DFT results

PdPtSn (P-62m), Ag substituting for Pt, 1 in 9 | r2SCAN | unit-cell edge length a: 7.377 angstrom | length of lattice vector c: 3.325 angstrom | average of the 12 shortest interatomic distances from the doping site: 2.948 angstrom | lattice volume change on a per-atom basis: 0.155 %
CaLa2As2 (P4/mbm) | r2SCAN | unit-cell edge length a: 8.146 angstrom | length of lattice vector c: 4.212 angstrom | mass density: 5.558 g/cc | mean nearest-neighbour distance: 3.057 angstrom | separation of the closest pair of atoms: 3.052 angstrom
Rb2NbBr2I4 (C2/m), Se on the I site (SeI) (3-fold site), on 1 of 16 sublattice sites | r2SCAN | unit-cell edge length a: 10.43 angstrom | lattice parameter b: 11.73 angstrom | length of lattice vector c: 7.760 angstrom | average nearest-neighbor distance at the doped site: 2.311 angstrom | lattice volume change on a per-atom basis: -0.572 %
Nb5Si3 (P63/mcm), V substituting for Si, 1 in 12 | r2SCAN | unit-cell edge length a: 7.546 angstrom | length of lattice vector c: 5.261 angstrom | average of the 11 shortest interatomic distances from the doping site: 2.764 angstrom | lattice volume change on a per-atom basis: 0.591 %